DFT results

SrZn2Sb2 (P-3m1, No. 164), (10-11)-oriented surface, 6.9 Å film; r2SCAN+D4; ionization potential: 4.45 eV
aluminum arsenide (AlAs), (110)-oriented surface, 14.1 Å film; GGA-PBEsol; ionization potential: 5.35 eV [experiment: AlAs (F-43m): ionisation energy = 6 eV]
Al5P3As2 (R3m), (11-20) surface, 4.0 Å film; GGA-PBE; ionization potential: 5.87 eV
M'-type yttrium tantalate, (010)-oriented surface, 11.1 Å film; GGA-PBE; ionization potential: 7.54 eV
1T-hafnium disulphide, nanosheet, 3 layers; rev-vdW-DF2; ionization potential: 6.60 eV
Bi2Sb2SeSTe4, nanosheet; SCAN; ionization potential: 5.27 eV
alpha-SnO (P4/nmm), sheet, 2 layers; PBE+D3(BJ); ionization potential: 4.54 eV [experiment: SnO (P4/nmm): ionisation energy = 4.65 eV (film, p-type, measured in air, photoelectron spectroscopy in air)]
NbReS4, Ta substitutional on Nb in a sheet, 25% Ta; HSE06@PBE; ionization potential: 6.01 eV
GeSn2N4 (P21/m), (010) surface, 8.3 Å film; GGA-PBEsol; ionization potential: 5.73 eV
2H-tungsten telluride (P6_3/mmc, No. 194), nanosheet, 1 layer; rev-vdW-DF2; ionization potential: 4.92 eV
SnSi2Ge3 (I-4m2), (100) surface, 6.1 Å film, hydrogen-capped; GGA-PBEsol; ionization potential: 4.47 eV
rh-indium(III) oxide, (0001)-oriented surface, 4.9 Å film; rVV10; ionization potential: 5.69 eV [experiment: In2O3 (Ia-3): ionisation energy = 8.15 eV]